Calculated properties

Within HISS, a near-interface Si dangling bond backed by three C, SiO2 on the polar faces of 4H-SiC, model 3 (0.6 Å into the 4H-SiC from interface 1, the Si face, (0001), of 4H-SiC against SiO2, total charge 0, reaction: Si• + H2 → Si-H + H) (remark: one path at one site in one model; the released atom ends up bonded, not free; the reactants have a lower arrangement; the same calculation in HSE06 missed its lab check) is found to have an E_a (forward) of 0.59 eV and a reaction energy of -2.02 eV. Within r2SCAN, a Si dangling bond (backed by three Si, a model of the Pb1 centre) near the interface of SiO2/Si(001) (0.6 Å into the Si from interface 2, total charge 0, reaction: Si-H + NH3 → Si-NH2 + H2) (remark: one path at one site in one model; an end point may not be fully relaxed; more than one step, with one saddle converged; the path dips below its start; not checked against measurements) is found to have an E_a (forward) of 0.82 eV.